First-principles data

Task: estimate the DFT (PBEsol) result for Cd2Hg3S3Se2 (space group No. 166).
Answer: volume 21 Å³ per atom

Task: estimate the SevenNet-0 (machine-learned potential) result for CCo2MgRh (space group No. 123) (+0.75% isotropic strain within the (001) plane).
Answer: volume 12 Å³ per atom

Task: estimate the DFT (PBEsol) result for Heusler AlRu2Ti.
Answer: volume 14 Å³ per atom

Task: estimate the DFT (r2SCAN) result for HfNSc (space group No. 187).
Answer: volume 15 Å³ per atom